Calculated properties

## Y2Hf2N3 [C2/m], (31-1) surface
the study of adsorption in HSE06+D4 (starting from r2SCAN's structures) results
adsorption energy ΔE_O calculated with HSE06+D4: -2.90 eV